First-principles data

Formula & Space group & Case & Functional & Remark & Surface energy γ [J m⁻²] & observed \\
\hline
V$_{2}$InYO$_{8}$(100) & No. 119 & 7.0 Å thick & HSE & - & 0.49 & - \\
NiMn$_{5}$(10$\bar{1}$0) & No. 189 & 14.8 Å thick & MEAM (force field) & - & 1.60 & - \\
Zr$_{3}$Hf$_{2}$N$_{4}$(10$\bar{1}$0) & No. 164 & 8.3 Å thick & BEEF-vdW & doubtful: it includes the strain energy of another functional's geometry & 2.43 & - \\
Al$_{3}$ZnCa$_{3}$Ge$_{2}$(10$\bar{1}$0) & No. 189 & 6.0 Å thick & r2SCAN+SOC & doubtful: it includes the strain energy of another functional's geometry & 1.07 & - \\
SrNiAgGe & P4/nmm & (100) surface, 5.9 Å film & LDA & doubtful: it includes the strain energy of another functional's geometry & 1.01 & - \\
RuMo$_{2}$V$_{3}$(110) & No. 123 & 8.5 Å thick & PET-OMat-S (machine-learned potential) & - & 2.68 & - \\
Y$_{3}$PTe$_{2}$(10$\bar{1}$0) & No. 164 & 3.6 Å thick & AM05 & doubtful: it includes the strain energy of another functional's geometry & 1.03 & - \\
YCa$_{4}$Se$_{5}$(100) & No. 87 & 9.2 Å thick & GGA-PBEsol & - & 0.73 & - \\
Al$_{3}$Au$_{3}$La(010) & No. 59 & 10.6 Å thick & PET-OMat-S (machine-learned potential) & - & 1.10 & - \\
CuIr$_{2}$Ta(100) & No. 139 & 4.0 Å thick & HSE & doubtful: it includes the strain energy of another functional's geometry & 2.92 & - \\
Ni$_{2}$PtCoSi$_{5}$(11$\bar{2}$0) & No. 156 & 5.6 Å thick & r2SCAN+rVV10 & - & 1.87 & - \\
Ni$_{7}$Mo$_{6}$(10$\bar{1}$1) & No. 166 & 4.0 Å thick & r2SCAN+rVV10 & - & 3.18 & - \\
ScTlGeBr6(11-20) & P312 & 3.5 Å film & SevenNet-l3i5 (machine-learned potential) & - & 0.11 & - \\
CaFeO3 & Pnma & (100) surface, 5.3 Å film & HSE & doubtful: it includes the strain energy of another functional's geometry & 0.67 & - \\
HfTa4Ir5 & P4/mmm & (110) surface, 8.1 Å film & r²SCAN & - & 2.83 & - \\
Sn$_{4}$CuCo(11$\bar{2}$0) & No. 166 & 8.8 Å thick & LDA & doubtful: it includes the strain energy of another functional's geometry & 0.84 & - \\
AlZnNi$_{4}$(100) & No. 12 & 3.8 Å thick & LDA & doubtful: it includes the strain energy of another functional's geometry & 2.79 & - \\
GaIn$_{5}$As$_{2}$Sb$_{4}$(100) & No. 5 & 13.4 Å thick & HSE & doubtful: it includes the strain energy of another functional's geometry & 0.42 & - \\
ZrAgAl & P63/mmc & (11-20) surface, 4.5 Å film & PET-MAD-S 1.6 (machine-learned potential) & - & 1.48 & - \\
calcium titanate(10$\bar{1}$1) & No. 148 & 13.1 Å thick & r2SCAN+rVV10 & - & 1.27 & - \\
Pt$_{2}$TiScCa(100) & No. 119 & 8.7 Å thick & HSE & doubtful: it includes the strain energy of another functional's geometry & 1.35 & - \\
Sn$_{2}$Ge$_{3}$SeTe$_{4}$(11$\bar{2}$0) & No. 160 & 6.4 Å thick & MACE-MPA-0 (machine-learned potential) & - & 0.32 & - \\
PdRuTi$_{4}$(110) & No. 123 & 6.5 Å thick & MACE-MPA-0 (machine-learned potential) & - & 1.92 & - \\
CrHf$_{2}$B$_{6}$(10$\bar{1}$0) & No. 191 & 4.6 Å thick & r²SCAN & doubtful: it includes the strain energy of another functional's geometry & 3.17 & - \\
Sc6PtCu5 & Cmmm & (010) surface, 13.6 Å film & PET-OMat-S (machine-learned potential) & - & 1.16 & - \\
In$_{2}$ScYN$_{4}$(010) & No. 11 & 5.0 Å thick & GGA-PBEsol & - & 2.05 & - \\
Ca$_{6}$S$_{5}$(010) & No. 12 & 6.0 Å thick & HSE & - & 1.01 & - \\
cesium tribromide(11$\bar{2}$0) & No. 166 & 6.4 Å thick & PET-MAD-S 1.6 (machine-learned potential) & - & 0.08 & - \\
RhLiRb$_{2}$Br$_{6}$(11$\bar{2}$0) & No. 164 & 14.5 Å thick & r2SCAN+SOC & doubtful: it includes the strain energy of another functional's geometry & 0.16 & - \\
alpha-quartz silica(0001) & - & 7.3 Å thick & MACE-MPA-0 (machine-learned potential) & - & 2.20 & SiO2 (quartz, P3121): mean surface energy 0.78 J/m² (powder) \\
Ba2AuP & Fm-3m & (110) surface, 13.8 Å film & MS1 & doubtful: it includes the strain energy of another functional's geometry & 0.49 & - \\
CaBa(100) & No. 129 & 14.0 Å thick & PET-OMat-S (machine-learned potential) & - & 0.31 & - \\